Within r2SCAN, B$_{10}$Nb$_{2}$Y$_{2}$Zr (P6mm) is found to have a mass per unit volume of 5.99 g cm⁻³, an energy relative to competing phases of 10 meV atom⁻¹, an E$_{coh}$ of 6.75 eV/atom and a DOS at the Fermi level of 0.14 per eV per atom.
Within HSE06, BLaO$_{5}$Si (Pc) is found to have a magnetic moment of 0.0 Bohr magnetons per atom.